Computed values

compound, system, method, remark, result
a-SiO2 (4.1 OH/nm²), "reaction [C2H3O2]* + Mo(C6H6)2 → [C2H3O2]Mo(C6H6)* + C6H6 at a full inhibitor layer of acetic acid (bound by AcOH + OH* → C2H3O2* + H2O; 3.4 per nm²), less one molecule per cell,, 1.45 nm² cell, gas at 10 Pa", transition-state theory on optB88-vdW//r2SCAN+rVV10, "not checked against measurements; a structure isn't fully relaxed; from a constrained structure, not a true saddle; one patch of a glass that a learned potential made; the slab has a lower form; with estimated vibrations", "log10 of net reaction events per site per second at 150 °C, disregarding competing reactions -10.3; log10 of net reaction events per site per second at 250 °C, disregarding competing reactions -8.4; log10 of net reaction events per site per second at 350 °C, disregarding competing reactions -7.1"
"Ru(0001)-(2×2)-O (0.25 ML, hcp sites)", "reaction Hf(NMe2)4 → C8H23HfN4* + H* (by C-H scission, on the surface's metal atoms; Hf(NMe2)4 = tetrakis(dimethylamido)hafnium), 1.01 nm² cell, gas at 10 Pa", transition-state theory on rev-vdW-DF2//r2SCAN+rVV10, this method missed its lab check on sticking probabilities; assumes that the H is carried off; crowded by its periodic images; with estimated vibrations, "log10 of net reaction events per site per second at 150 °C, disregarding competing reactions 4.1; log10 of net reaction events per site per second at 250 °C, disregarding competing reactions 4.1; log10 of net reaction events per site per second at 350 °C, disregarding competing reactions 4.0; log10 of net reaction events per site per second at 450 °C, disregarding competing reactions 4.0"
pristine W(110), "reaction [CH2O]* + HfCp(NMe2)3 → NMe2* + [CH2O]Hf(C5H5)(NMe2)2* (HfCp(NMe2)3 = (cyclopentadienyl)tris(dimethylamido)hafnium) at a full inhibitor layer of trimethoxy(propyl)silane (bound by Si(nPr)(OMe)3 → SiC5H13O2* + CH2O* + ½ H2; 2.0 per nm²), 1.48 nm² cell, gas at 10 Pa", transition-state theory on rev-vdW-DF2//r2SCAN+rVV10, "not checked against measurements; from a constrained structure, not a true saddle; the final products' energy is unknown; with estimated vibrations", "log10 of net reaction events per site per second at 150 °C, disregarding competing reactions -34.0; log10 of net reaction events per site per second at 250 °C, disregarding competing reactions -28.9; log10 of net reaction events per site per second at 350 °C, disregarding competing reactions -25.3"
a-Al2O3 (7.2 OH/nm²), "reaction [C6H5N]H* + Mo(NtBu)2(NMe2)2 → [C6H5N]Mo(NtBu)2(NMe2)* + HNMe2 (Mo(NtBu)2(NMe2)2 = bis(tert-butylimido)bis(dimethylamido)molybdenum) at a full inhibitor layer of aniline (bound by aniline + OH* → C6H6N* + H2O; 4.5 per nm²), less one molecule per cell,, 1.11 nm² cell, gas at 10 Pa", transition-state theory on HSE06-D3(BJ)//r2SCAN+rVV10, not checked against measurements; crowded by its periodic images; one patch of a glass that a learned potential made; the slab has a lower form; with estimated vibrations, "log10 of net reaction events per site per second at 150 °C, disregarding competing reactions -28.9; log10 of net reaction events per site per second at 250 °C, disregarding competing reactions -24.5; log10 of net reaction events per site per second at 350 °C, disregarding competing reactions -21.4"
amorphous Si3N4 with 4.3×10¹⁴ cm⁻² NH2 and 4.3×10¹⁴ cm⁻² NH, "reaction [C2H3O2]* + Ru(dmbd)(CO)3 → [C2H3O2]Ru(dmbd)(CO)2* + CO (Ru(dmbd)(CO)3 = tricarbonyl(2,3-dimethylbutadiene)ruthenium) at a full inhibitor layer of acetic acid (bound by AcOH + NH2* → C2H3O2* + NH3; 4.3 per nm²), 1.16 nm² cell, gas at 10 Pa", transition-state theory on HSE06-D3(BJ)//r2SCAN+rVV10, "not checked against measurements; a spectator ligand has slipped on or left its metal; from a constrained structure, not a true saddle; its edge-sharing tetrahedra may be unusually reactive; one patch of a glass that a learned potential made; the slab has a lower form; the true top may be higher; with estimated vibrations", "log10 of net reaction events per site per second at 150 °C, disregarding competing reactions -19.8; log10 of net reaction events per site per second at 250 °C, disregarding competing reactions -16.7; log10 of net reaction events per site per second at 350 °C, disregarding competing reactions -14.5"
a-HfO2 (6.7 OH/nm²), "reaction C4H10O3P* + H* → BuPO3H2 at a full inhibitor layer of butylphosphonic acid (bound by BuPO3H2 + OH* → PC4H10O3* + H2O; 3.3 per nm²), 1.19 nm² cell", transition-state theory on ωB97M-V//r2SCAN+rVV10, r2SCAN+rVV10 missed its lab check on layers' densities and losses; an unconfirmed saddle; one patch of a glass that a learned potential made; other bonds change too; the loss may only thin the layer; with estimated vibrations, "log10 of net reaction events per site per second at 150 °C, disregarding competing reactions -27.8; log10 of net reaction events per site per second at 250 °C, disregarding competing reactions -18.4; log10 of net reaction events per site per second at 350 °C, disregarding competing reactions -12.1; log10 of net reaction events per site per second at 450 °C, disregarding competing reactions -7.5"